DFT results

Calculations on cubic perovskite KMnCl₃ (-2% biaxial strain in the (111) plane) with HISS yield a calculated bandgap of 6.34 eV.

With HSE12s, we obtain for AuCd₄ intermetallic [I4/mmm, no. 139] (remark: doubtful: it relaxed to a cell whose proportions differ from the given one's by over 8%) a calculated bandgap of 0.00 eV.

Calculations on O3-NaCoO₂ [R3̄m, no. 166] (-0.5% uniaxial strain along [1-100]) with GLLB-SC (remark: doubtful) yield an effective mass of electrons of 1.40 m_0.

Calculations on W₄S₆TeSe [P1, no. 1] with GFN1-xTB (tight binding) (remark: doubtful: it relaxed to a cell whose proportions differ from the given one's by over 8%) yield a m_h* (harmonic average over directions) of 0.680 m_0.

With HSE06, we obtain for Rh₂NiAg₃ intermetallic [C2/m, no. 12] a calculated bandgap of 0.00 eV.

With HSE06, we obtain for Sr₂AgO₂Cl [R3̄m, no. 166] a calculated bandgap of 4.24 eV.

Calculations on CuC₂N₃ [Pnma, no. 62] (at 4 GPa) with HSE06 yield a calculated bandgap of 3.65 eV.

With WC, we obtain for ordered Hf₀.₅Zr₀.₅ [P6̄m2, no. 187] (+3% biaxial strain in the (0001) plane, other dimensions held) a calculated bandgap of 0.00 eV.

With PBEsol0, we obtain for alpha-GeSe [Pnma] a calculated bandgap of 2.07 eV. When GeSe (Pnma) is measured, the band gap is 1.08 eV (indirect).

With GW (G₀W₀@r2SCAN), we obtain for ordered Na₀.₈K₀.₂I [R3̄m, no. 166] (on the lattice of Na4AgI5) a calculated minimum vertical band gap of 6.103 eV.

Calculations on TiMo₆ intermetallic [Fmmm, no. 69] with HSE06 yield a calculated bandgap of 0.00 eV.

With SOGGA11, we obtain for Cd₆S₂SeTe₃ [P3m1, no. 156] (-2.4% biaxial strain in the (10-10) plane) a ΔE vs. the undeformed cell of 8.801 meV per atom and a mean biaxial stress (tension positive) of -1.486 GPa.